Compound & Space group & Theory & Optical dielectric constant (real part, 633 nm) & Im(ε) at 633 nm \\
\hline
Ag$_4$Au$_3$ & Immm, no. 71 & r2SCAN meta-GGA & -16 & 2.3 \\
Cu$_4$Au & Immm, no. 71 & r2SCAN meta-GGA & -11 & 9.5 \\